## reaction RhCp(CO)2(g) + 2 AlH3(N(CH3)3)(g) → RhAl(s) + AlCp(g) + 2 N(CH3)3(g) + 2 CO(g) + 3 H2(g)
RPBE//rev-vdW-DF2 results
remark: this method missed its lab check, putting depositions too far uphill
reaction energy from total electronic energies: -0.47 eV
ΔG at 200 °C with each gas at 1 bar: -3.72 eV
ΔG at 300 °C with each gas at 1 bar: -4.34 eV
ΔG at 400 °C with each gas at 1 bar: -4.97 eV

## removal of CF3 from gaseous (CF3)2CHOH to leave CF3CHOH, parent molecule: hexafluoroisopropanol
ωB97M-V//ωB97X-D3(BJ) results
remark: not checked against measurements
bond dissociation energy (BDE) at 0 K: 3.84 eV

## second transition state in the aqueous cleavage of the Hf-N bond of Hf(NH2)3-NHHf(NH2)3 (a cluster model of a nitrogen-rich nitride of Hf) by H2O2 (keeping its O-O bond), 3 further explicit waters, etchant at 1 mol/L, a path on which the metal first binds the new group; at this point: Hf-O forms
ωB97M-V/SMD//B3LYP-D4 results
WBI of the Hf–N bond to the leaving group: 0.43
IAO charge on the central Hf atom: 1.64 e
leaving-nitrogen IAO charge: -0.96 e
Hf-O Wiberg bond order (forming bond): 0.10

## ZnInGaO4 (indium gallium zinc oxide) [R3m], hafnium-for-indium substitution
r²SCAN results
QTAIM charge of the Hf atom with the defect in the +1 charge state: 2.75 e